DFT results

| Crystal | Case | Theory | Remark | Intrinsic coercive field from the path's steepest slope (forward) [MV/cm] | Intrinsic coercive field from the path's steepest slope (backward) [MV/cm] |
|---|---|---|---|---|---|
| Ca-doped polar orthorhombic HfO2 (Pca2₁) with Ca on 3.12% of cation sites and charge-compensating vacancies on 1.56% of O sites | (111) film at -3% biaxial strain, one quasi-random Hf31CaO63 cell, uniform polarization reversal through the tetragonal structure | PBEsol | the same calculation in r2SCAN+rVV10 missed its lab check; the tetragonal structure is no minimum here, so the path may pass by others; real films switch at far lower fields | 17.3 | 16.9 |